{"formula": "CoRh4Zr5", "sg": "P4/mmm", "xc": "PBEsol", "cell volume per atom [A^3/atom]": 17}